{"formula": "aqueous [Pd(SO4)(H2O)3]", "case": "square planar, singlet, ligand bound by 1 sulfuryl O; ligand, in any protonation state: sulfate", "xc": "B3LYP-D4/C-PCM with no outer waters", "bond length from Pd to the ligand's sulfuryl O [Å]": 1.993, "shortest Pd–Ow bond distance [Å]": 2.039, "maximum Pd–O distance to coordinated water [Å]": 2.073}